Q: What does DFT-PBEsol give for CrPt2CoO4 [C2/m] (-0.75% (001) biaxial strain)?
A: The lattice parameter along the a axis is 12.03 Å, the b lattice parameter is 2.834 Å, the cell length c is 4.929 Å, the mass density is 11.26 g/cm^3, the average distance from each atom to its closest neighbor is 1.926 Å and the shortest O–neighbor distance in the first coordination shell is 1.900 Å.

Q: What does PET-OMAD-S (machine-learned potential) give for stage-1 LiC6?
A: The cell volume per atom is 8.4 A^3/atom.

Q: What does DFT-PBEsol give for LiInS2 [Pmmm]?
A: The ΔHf is -0.60 eV per atom.

Task: estimate the DFT-PBEsol result for Pb2TiTaO6 [P4/mmm] (+0.8% [110] uniaxial strain).
Answer: cell volume per atom 12.7 A^3/atom

Task: estimate the GFN1-xTB (tight binding) result for WTi2V2C5 [R3m] (under biaxial strain of +2.4% in the (0001) plane, other dimensions fixed).
Answer: energy relative to the unstrained structure 21.15 meV per atom and average in-plane normal stress (+ tensile, − compressive) 14.04 GPa

Q: What does DFT-r2SCAN give for Hg2BiI [P3m1]?
A: The electronic density of states near the Fermi level (within about 0.2 eV) is 0.399 states/eV per atom and the Fermi-surface average of vF is 6.556 10⁵ m/s.

Task: estimate the PET-MAD-S 1.6 (machine-learned potential) result for KLiPbN2 [P-4m2].
Answer: elastic modulus C44 3.87 GPa

Q: What does MACE-MPA-0 (machine-learned potential) give for Pt3Pd5Ge8 [Pm] (-0.5% (100) biaxial strain)?
A: The cell volume per atom is 16.5 A^3/atom.